Calculated properties

PBEsol ΔSCF on HSE06 geometries gives an O atom (bonded to 2 Si at 1.65 to 1.66 Å with an angle of 144°; 6.9 Å from the defect's centre; 0.1 Å into the Si from the Si/SiO2 interface at the channel's upper face) at interstitial H (charge -1; 2.7 Å into the amorphous SiO2 from the SiO2/ZrO2 interface nearest the channel's upper face) in a stack of Si(001)/SiO2/ZrO2 stack (remark: atoms' shifts narrowly missed their lab check; one small model of the interface; includes this model's interface dipole) an O 1s binding energy shift with respect to the average peak position within the amorphous SiO2 on top of the channel without the defect of -0.99 eV, an initial-state term of the O 1s binding-energy shift relative to the average line in the amorphous SiO2 on the channel's top face without the defect of 0.05 eV and a relaxation (final-state) component of the O 1s BE shift with respect to the mean line in the undefected amorphous SiO2 on the channel's upper face of -1.04 eV.

r²SCAN predicts that substitutional silver on the germanium site in tetragonal germanium(IV) oxide (net spin 0 μB at charge +1 and 1 μB at charge 0, in a metastable form at charge +1) (remark: such barriers missed their lab check, and real ones can be far lower) has a Marcus electron-capture barrier, q = +1 of 0.78 eV, a classical activation energy for hole capture at charge 0, from the CC diagram of 0.09 eV and a Marcus barrier for valence-band hole capture by the 0 charge state of 0.09 eV.

r2SCAN with HSE06 band edges gives substitutional tin on the arsenic site in cubic Ga7AlAs8 (F-43m) (an ordered alloy, on the 16e site with 4 Ga neighbours at a mean 2.46 Å) (remark: spin-orbit coupling matters here, and is left out; this method missed its lab check) a trap level E_t − E_v (-/0) of 0.30 eV and a trap depth E_c − E_t (-/0) of 1.19 eV.

HSE06-D3(BJ)//r2SCAN+rVV10 predicts that the reaction Si-H* + SiH2(NMe2)2 → Si-SiH2(NMe2)* + HNMe2 (ligand exchange on a hydrogen-ended surface) on hydrogen-passivated Si(100)-2×1 surface with one H bonded to each dimer Si atom (1.18 nm² cell) (remark: not checked against measurements; a higher saddle may lie on the way; includes a rearrangement after desorption) has an overall barrier height including desorption, max(E_j − E_i) over all states i and later states j of 0.90 eV.

HISS predicts that interstitial O near the interface of amorphous SiO2 on amorphous InGaZnO4 (model 2) (6.3 Å into the amorphous InGaZnO4 from interface 2, bonded to 1 Ga + 1 In + 1 Zn at charge +2, bonded to 1 Ga + 1 In + 1 Zn at charge -2) (remark: one site in one model; the defect moves or rebonds away from this site; its depth differs with its charge; the same calculation in HSE06 missed its lab check) has a U_eff (q = 0) of 1.19 eV.

LC-ωPBE-D3(BJ)/SMD//B3LYP-D4 gives the aqueous cleavage of the Si-Si bond of Si(NH2)3-SiH3 (a cluster model of silicon-rich nitride) by water (3 further explicit waters, in pure water, associative path) (remark: this method missed its lab check; the change with temperature is unreliable) a log₁₀(k_TST/s⁻¹) per bond (pure H₂O, 80 °C) of 0.5 and a log₁₀(k_TST/s⁻¹) per bond (pure H₂O, 160 °C) of 1.8.

r²SCAN gives a lithium–magnesium defect pair (Li_Al–Mg_Al) in w-aluminium nitride (in its lowest form at each charge) (remark: the spin is unsure; not checked against measurements) a P_min (q = 0), lowest principal value of the elastic dipole tensor P_ij (P > 0 for expansion) of 7.3 eV, an intermediate eigenvalue of the elastic dipole tensor in charge state 0 (positive for lattice expansion) of 13.8 eV and a highest principal component of the elastic dipole tensor, P_max (charge state 0, positive for expansion of the host) of 14.4 eV.

harmonic transition-state theory on optB88-vdW//rev-vdW-DF2 predicts that the reaction cyclo[CH(SiCl3)CHCHCHCH]* → cyclo[CH(SiCl2)CHCHCHCH]* + Cl* on Si-terminated HfSi(210) (axes b < c < a) (remark: the same calculation in rev-vdW-DF2 missed its lab check on barriers) has a log10(k_f/s⁻¹) at 200 °C of 7.4, a log10(k_f/s⁻¹) at 300 °C of 8.1, a log10(k_f/s⁻¹) at 400 °C of 8.6, a log10 of the reverse rate constant in s⁻¹ at 300 °C, per site at unit coverages of -10.4 and a log10 of the reaction probability per incident gas molecule at 300 °C of 0.0.

r²SCAN predicts that cubic scandium(III) nitride (ScN) (Fm-3m) (in shear on (110) along [1-10], other stresses relaxed) has a lowest phonon frequency at 3.5% shear strain (small-supercell wavevectors, translational modes excluded, negative if imaginary) of 4.20 THz.

HSE06 predicts that a carbon–zirconium defect pair (C_Al–Zr_Al) in alpha-aluminum(III) oxide (R-3c) (charge -1, spin 1/2, about C1 symmetry, nucleus: Zr with 7 O at 1.91 to 2.82 Å and 1 C at 2.24 Å, part of the defect, 2.24 Å from the atom with the most spin) (remark: this charge is never the stable one) has a f component of the site's PAW-sphere spin magnetisation of 0.001 electrons.

r2SCAN ΔSCF on HSE06 geometries gives a Si atom (bonded to 1 O at 1.64 Å, 2 N at 1.76 to 1.77 Å and 1 C at 1.85 Å; 3.5 Å from the defect's centre; 0.8 Å into the 4H-SiC from the interface) at interstitial H (charge -1; 3.8 Å into the 4H-SiC from the interface) in a stack of model of the nitrided SiO2–4H-SiC(11-20) interface (remark: atoms' shifts narrowly missed their lab check; one small model of the interface; the frozen core made Si's shifts 12% too large in test molecules) a Si 2p binding energy minus its average over interior sites of the 4H-SiC without the defect of 0.72 eV.

r2SCAN ΔSCF on HSE06 geometries gives a Ga atom (bonded to 4 N at 1.92 to 1.95 Å; 2.2 Å from the defect's centre; 6.0 Å into the Al0.25Ga0.75N from the interface at the metal face (0001) of Al0.25Ga0.75N) at interstitial H (charge +1; 3.9 Å into the Al0.25Ga0.75N from the interface at the metal face (0001) of Al0.25Ga0.75N) in a stack of Si3N4 on polar-face Al0.25Ga0.75N (remark: atoms' shifts narrowly missed their lab check; one small model of the interface) a ΔBE(Ga 2p) vs. the interior average of defect-free Al0.25Ga0.75N of 0.44 eV.

HSE06 gives Cr on Ga's site in zinc-blende GaAs (F-43m) (charge 0, spin 3/2, about C3v symmetry, nucleus: Ga with 4 As at 2.45 to 2.47 Å, 3.99 Å from the atom with the most spin, mean of 6 alike) (remark: the isotropic part lacks core polarization) an A_iso(⁶⁹Ga) of 21.0 MHz and a Ga-69 dipolar hyperfine constant A_dip (A∥ = A_iso + 2A_dip) of 0.32 MHz.

r2SCAN+rVV10 predicts that the reaction W-O + H2O → W-OH + H-O of one molecule with one W-O bond in vitreous WO3 (at one 1.76 Å bond picked for a low transition state, with the attacked W bonded to 5 O, and the leaving O to 2 W at an angle of 126° to the bond) (remark: this method missed its lab check on reaction energies; a learned potential made the glass; other bonds change too; its cells are open ones, with large voids; the search is unsure in glasses with a metal) has a reaction energy ΔE referenced to the isolated molecule and the bare glass, negative if favorable of -1.19 eV.

PBEsol on r2SCAN geometries predicts that vacancy-mediated iridium diffusion in tetragonal niobium trialuminide (NbAl3) (I4/mmm) (on Al's site, paired with a vacancy of Al) (remark: not checked against measurements) has a solute–vacancy binding enthalpy at 0 K (positive when the pair is bound) of -0.21 eV.

PBE0-D3(BJ)//ωB97X-D3(BJ) predicts that the encounter complex in the gas-phase protolytic reaction of W(CH3O)2Br3 with CH3OH yielding W(CH3O)3Br2 and HBr (doublet) (remark: not checked against measurements; strong spin-orbit coupling is left out) has a relative enthalpy ΔH at 298 K (isolated reactants taken as zero) of -91.0 kJ/mol.

r2SCAN+rVV10 gives a neutral Si atom on As's site in bare InAs(110) surface (1.57 nm² cell) (remark: this method missed its lab check) a segregation energy from the sixth atomic layer to the top atomic layer, negative if favourable of -0.05 eV, a segregation energy from the sixth atomic layer to the second atomic layer, negative if favourable of -0.04 eV, a segregation energy from the sixth atomic layer to the third atomic layer, negative if favourable of 0.01 eV and a ΔE_seg (L6 → L4), <0 favourable of -0.02 eV.

ωB97M-V//ωB97X-D3(BJ) predicts that the pre-reactive complex in the gas-phase reaction of In(CH3)3 with CH3CH(CH3)OH forming In(CH3CH(CH3)O)(CH3)2 and CH4 (singlet) (remark: not checked against measurements) has a relative enthalpy ΔH at 298 K (isolated reactants taken as zero) of -53.2 kJ/mol.

optB88-vdW//rev-vdW-DF2 gives Ru(PhEt)(chd) adsorbed on Ru(0001) precovered with 7.5 CO per nm² (1.59 nm² cell, PhEt: ethylbenzene, chd: 1,3-cyclohexadiene) (remark: the same calculation in rev-vdW-DF2 missed its lab check on clean surfaces) an E_ad (negative = bound) of -1.81 eV and a ΔΔE_ads vs. clean surface (positive = weaker binding) of 0.04 eV.

HSE06 predicts that interstitial O in cubic Y2O3 (Ia-3) (net spin 0 μB at charge +2 and 1 μB at charge +1) (remark: such energies were too low in their lab check) has a vertical luminescence energy for conduction-band electron capture, initial defect charge +2 of 0.76 eV.

DD-PBE0 on HSE06 geometries predicts that S on N's site next to a vacancy of Ga in wurtzite GaN (P63mc) (charge +1, spin 3/2, about C3v symmetry, nucleus: Ga with 4 N at 1.94 to 1.98 Å, 4.95 Å from the atom with the most spin) (remark: the ground state is unsure) has a nuclear quadrupole coupling constant (NQCC) of gallium-69 of 8.96 MHz and a net unpaired spin inside the atomic Voronoi polyhedron of 0.000 electrons.

HSE06 gives C on Si's site next to Mg on Si's site in 4H-SiC (P63mc) (on the hexagonal site of Si and the quasi-cubic site of Si, net spin 2 μB at charge 0 and 1 μB at charge -1, in a metastable form at charge -1) (remark: the spin is unsure; such values missed their lab check) a PL FWHM (0 K, electron capture, initial charge 0) of 0.42 eV and a free-to-bound emission linewidth at 0 K (hole capture in charge state -1) of 0.31 eV.

r²SCAN predicts that H interstitial in amorphous In-Si-Zn-O (In:Si:Zn = 3:1:2) (mean over O sites bonded to 2 In + 1 Si) (remark: a learned potential made the glass; not checked against measurements) has a ΔE relative to the O-site average, q = +1 of 0.34 eV.

RPBE predicts that migration of S along a Σ3 [1-10](112) symmetric tilt grain boundary in fcc-Ir (remark: the same calculation in r2SCAN missed its lab check) has an energy of substitutional S relative to the lowest-energy S configuration there of 0.00 eV, an energy of substitutional S paired with an Ir-site vacancy, relative to the lowest-energy S state there of 0.66 eV and an energy penalty for S as an interstitial or interstitialcy relative to its most stable state there of 0.68 eV.

binary-encounter-Bethe (BEB) theory on G0W0 levels//ωB97X-D3(BJ) gives gaseous W(CO)5(N2) (name: pentacarbonyl(dinitrogen)tungsten) (remark: not checked against measurements) a total electron-impact ionization cross section at 70 eV of 23.7 Å², a total electron-impact ionization cross section at 100 eV of 23.8 Å², a total electron-impact ionization cross section at 200 eV of 20.0 Å², a total electron-impact ionization cross section at 500 eV of 12.3 Å² and a total electron-impact ionization cross section at 1000 eV of 7.59 Å².

r2SCAN on r2SCAN+rVV10 geometries predicts that a surface Ga atom (bonded to 5 O; 1.6 Å below the adsorbate-free surface's top heavy atom) beside reacted SiH(NMe2)3 (split into C4H12N2Si (on Ga and O), H (on Ga) and C2H6N (on Ga)) on beta-Ga2O3 (010) (clean surface) (coverage 0.73 per nm²) (remark: the surface is metastable, as it has a lower form; other products may be lower) has a ground-state Bader charge of Ga of 1.92 e and a final-state Bader charge of Ga, including the core-hole charge of 2.28 e.

r2SCAN ΔSCF on r2SCAN+rVV10 geometries predicts that an Al atom (bonded to 3 Cl, and to O of the surface) of intact adsorbed AlCl3 on a-Si2N2O terminated by NH2 (1.7 nm⁻²), OH (3.4 nm⁻²) and NH (3.4 nm⁻²) (coverage 0.85 per nm²) (remark: not checked against measurements; one small patch, and a learned potential made the glass; the surface is metastable, as it has a lower form; a bond of the surface opens) has a XPS chemical shift of Al 2p3/2 vs. Al bonded to 3 Cl in AlCl3(g) of -3.61 eV, an Al 2p3/2 CLS in the initial-state approximation, relative to Al bonded to 3 Cl in an isolated AlCl3 molecule of -2.65 eV and a final-state component ΔE_final of the Al 2p3/2 shift from Al bonded to 3 Cl in AlCl3 gas of -0.96 eV.

LAK on r2SCAN geometries gives an O atom (bonded to 4 In at 2.12 to 2.41 Å) in amorphous phase of In-Ga-Zn-O with 5:1:3 cation stoichiometry (defect-free, quenched sample 6) (remark: such values missed their lab check; a learned potential made the glass; the sign means little, as η is near 1) a ¹⁷O quadrupolar coupling constant C_Q of -2.48 MHz.

TASK on r2SCAN geometries predicts that heavily titanium-doped GaN (P63mc, 6.25% of the gallium replaced, 2.7×10²¹ dopant atoms/cm³) (periodic array of neutral dopants, at the undoped r2SCAN lattice, site symmetry m, no spin-orbit coupling) (remark: not checked against measurements; another form is close in energy, and other methods may prefer it; the band is ill-defined, so it's taken as rigid; dopant states pin the Fermi level, so the carrier count is an estimate) has a Fermi energy E_F above the conduction-band minimum (CBM) of 0.462 eV.

ωB97M-V/SMD//B3LYP-D4 with no outer waters predicts that the aqueous conversion of [Zn(C3H4N2)2(OH)(H2O)2]⁺ (trigonal bipyramidal, singlet, ligand bound by 2 ring N, protonated at ring N ×2) to [Zn(C3H4N2)2(OH)(H2O)]⁺ (tetrahedral, singlet, ligand bound by 2 ring N, protonated at ring N ×2) (balanced by liquid water; ligand, in any protonation state: pyrazole) (remark: not checked against measurements) has a standard Gibbs energy change at 25 °C of -5.6 kJ/mol.

r2SCAN+rVV10 gives the reaction AsH2C(CH3)3(g) + Cl* → AsHC(CH3)3* + HCl(g) (exchange with a surface group; the molecule's H atom bonds to the surface group's Cl atom, and the rest of the molecule stays on the surface) at a surface In atom at the trench's edge on otherwise adsorbate-free β2(2×4) InAs(001) (a neighbouring As bears H, 2.96 nm² cell) (remark: the saddle may be that of another motion) a d(H–Cl) at the TS (bond formed) of 1.31 Å, a transition-state interatomic distance of the As–H bond broken in the reaction of 3.11 Å, a transition-state interatomic distance of the In–Cl bond broken in the reaction of 3.00 Å and a lower limit of the transition-state imaginary frequency of 149 cm⁻¹.

LAK on r2SCAN geometries gives an O atom (bonded to 2 Ga and 2 Zn; 3.09 Å from the defect) at interstitial H (charge -1; as H on metal; nearest metals Zn at 1.7 Å, Ga at 1.7 Å, Zn at 2.5 Å, Zn at 2.9 Å and Zn at 3.1 Å) in amorphous phase of In-Ga-Zn-O with 1:3:6 cation stoichiometry (remark: such values missed their lab check; a learned potential made the glass; usually not the lowest form at this charge) a ¹⁷O quadrupolar coupling constant C_Q of -3.24 MHz.